DFT results

DFT-PBEsol gives In$_{3}$Ga$_{2}$Al$_{3}$N$_{8}$ (indium gallium aluminum nitride) (Cm, #8) a harmonic average of the effective mass of holes over crystal directions of 0.379 m₀.